First-principles data

| Crystal | System | Theory | Remark | ¹⁷O quadrupolar coupling constant C_Q [MHz] | Electric field gradient asymmetry parameter |
|---|---|---|---|---|---|
| InGaZnO4 in the amorphous state | O atom (bonded to 1 In and 2 Ga; 3.57 Å from the defect) at interstitial H (charge -1; as a hydroxyl; nearest metals Zn at 2.4 Å, Ga at 2.5 Å, Ga at 2.5 Å, In at 2.7 Å and Zn at 3.2 Å) | DFT-r2SCAN | such values missed their lab check; a learned potential made the glass; metals trap two of the electrons, and in HSE06 such forms are almost never as stable as charge +1; includes a lasting rearrangement of the glass | 4.10 | 0.30 |